Calculations on CaMgIr (space group P-62m) with DFT (r2SCAN) yield an electric field gradient Vzz at Ca of 0.88 ×10²¹ V/m², a η of the EFG at Ca of 0.49, a magnitude of the Ca quadrupole coupling constant of 0.869 MHz, a Ca NQR frequency ν_NQR (highest line) of 0.182 MHz, an electric field gradient Vzz at Mg of -0.85 ×10²¹ V/m² and a η of the EFG at Mg of 0.30.